Formula, Space group, Case, Theory, Result
Ti2FeGa, F-43m, using the Mn2FeGa cell parameters, PET-OMat-S (machine-learned potential), polycrystalline longitudinal sound velocity 7.076 km s⁻¹; transverse acoustic velocity vT in polycrystalline form 3.174 km s⁻¹; θD from the mean sound velocity 467.1 K
Ba2VInAl2S8, P-42m, using the Sr2VInAl2S8 cell parameters, PBEsol+DMFT, max. long-lived d moment (PM state) 2.023 Bohr magnetons; largest equal-time local magnetic moment of any d shell 2.306 Bohr magnetons
Pu2O2Se, P-3m1, -, HSE12s, max. atomic spin moment ms 4.363 Bohr magnetons
NaLi2Rh3S6, R-3, -, SCAN0, theoretical minimum direct band gap 3.228 eV